DFT results

Q: What does GGA-PBE give for Hf5P5O2 in C2/m?
A: The mean distance from the P site to its first shell of neighbours is 2.624 Å.

Task: estimate the GGA-PBE result for SnGeSi4P8 in Pm.
Answer: mean distance from the P site to its first shell of neighbours 2.321 Å

Task: estimate the GGA-PBEsol result for InGa2BP4 in Pm.
Answer: mean distance from the P site to its first shell of neighbours 2.269 Å